Computed values

diffusion of In along the coincidence interface between Cu(111) and N-terminated TiN(111), coincidence-site match of 4:3 surface cells, θ = 30°, TiN strain -2.4%, -2.4% by DFT-r2SCAN (remark: this method missed its lab check; an idealized interface) -> segregation energy from its most stable site in bulk Cu (negative if bound) -0.03 eV
Ta-decorated Σ13 [001](320) symmetrical tilt boundary in fcc copper, solute concentration per unit boundary area: 1.45 nm⁻² by RPBE (remark: the same calculation in r2SCAN missed its lab check) -> segregation energy from its most stable site in bulk Cu (negative if bound) (most stable site) -0.59 eV
diffusion of Mg along the Cu(111)–β-Si3N4(0001) coincidence boundary, coincidence-site match of 9:1 surface cells, θ = 0°, Si3N4 strain -0.3%, -0.3% by DFT-PBEsol (remark: the same calculation in r2SCAN missed its lab check; an idealized interface; may depend on the cell's width) -> segregation energy from its most stable site in bulk Cu (negative if bound) -0.70 eV
manganese diffusion along the CSL heterointerface of Cu(111) and Ta-terminated TaN(0001) in the WC structure, coincidence-site match of 4:3 surface cells, θ = 30°, TaN strain -0.6%, -0.6% by RPBE (remark: the same calculation in r2SCAN missed its lab check; an idealized interface) -> segregation energy from its most stable site in bulk Cu (negative if bound) -0.13 eV